Computed values

Crystal & Space group & System & Theory & Remark & Result \\
\hline
VCu2 & Immm & - & BEEF-vdW & - & mean atomic volume 13 Å³/atom \\
SnHgSe2 & R3m & - & rVV10 & - & mean atomic volume 32 Å³/atom \\
Ru3Ga2Al(010) slab & Cmmm, No. 65 & 6.3 Å thick film & r²SCAN & - & electron work function 4.6 eV \\
ScCo6Ge4Si2(10-11) slab & P6/mmm, No. 191 & 7.4 Å thick film & r²SCAN & - & surface energy γ 1.9 J/m² \\
ZrAg2In & P4mm, No. 99 & neutral silver-on-indium antisite defect, supercell of 32 atoms & MGGAC & - & electronic DOS in a window of about ±0.4 eV centered on the Fermi energy 0.616 states/eV per atom \\
OsCd2C6N6 & P-31m, No. 162 & nitrogen-site oxygen, 1 out of 18 & mBEEF & doubtful: it includes the strain energy of another functional's geometry & substitutional energy -0.2 eV \\
MnSnF6 & P-1, No. 2 & manganese-site copper, 1 out of 4 & r²SCAN & - & total spin magnetic moment of the cell 4 μ_B; largest local magnetic moment (spin contribution) 4.421 μ_B \\
La3AlO & Pm-3m & - & MACE-MPA-0 (machine-learned potential) & - & Voigt–Reuss–Hill shear modulus 37.32 GPa; Hill Young's modulus EH 94.89 GPa; elastic stiffness c11 128.0 GPa; elastic stiffness c12 39.74 GPa; elastic stiffness c44 33.35 GPa; ν_VRH 0.271 \\